Si DB backed by three O atoms near the Si0.5Ge0.5(001)/SiO2 interface, Si0.5Ge0.5 strained to Si, 3.6 Å into the amorphous SiO2 from interface 2, total charge 0, reaction: Si-H + HCl → Si-Cl + H2 by RPBE (remark: one path at one site in one model; the products have a lower arrangement; not checked against measurements) => EFS relative to isolated neutral passivated site + HCl(g) 0.08 eV